DFT results

rubidium yttrium fluoride Rb3YF6 in Fm-3m; r2SCAN; formation energy -3.50 eV/atom
europium iridium arsenide Eu4Ir8As7 in P21/m; r2SCAN; formation energy -0.78 eV/atom
Zr7Pd3 in P63mc; r2SCAN; formation energy -0.39 eV/atom
cesium cerium niobium oxide CsCeNb2O7 in P4/mmm; r²SCAN+U; formation energy -3.18 eV/atom
SrMg4Ga intermetallic in Cmcm; r2SCAN; formation energy -0.17 eV/atom
Na2IrCuH6 in P-3m1; r2SCAN; formation energy -0.31 eV/atom
LiCu2Sn in P63/mmc; r2SCAN; formation energy -0.19 eV/atom
NiPd14Pt intermetallic in Amm2; r2SCAN; formation energy 0.01 eV/atom
LaZnGa intermetallic in P63mc; r2SCAN; formation energy -0.63 eV/atom
potassium europium bromide K6EuBr8 in Fm-3m; r²SCAN+rVV10; formation energy -2.04 eV/atom
ZrTiAs2Te2 in Imm2; r2SCAN; formation energy -0.87 eV/atom
barium yttrium bismuth oxide Ba4YBi3O12 in Im-3m; r2SCAN; formation energy -2.29 eV/atom